DFT results

crystal, system, theory, remark, transition-state energy E_TS referenced to the isolated neutral passivated dangling bond and H₂O(g) [eV], E_FS relative to isolated neutral passivated site + H₂O(g) [eV]
Si_3≡C• defect near the interface of SiO₂ on the polar faces of 4H-SiC, "0.8 Å into the 4H-SiC from interface 2, the C face, (000-1), of 4H-SiC against SiO2, total charge 0, reaction: C-F + H2O → C-OH + HF", HISS, one path at one site in one model; not checked against measurements, 3.72, -0.20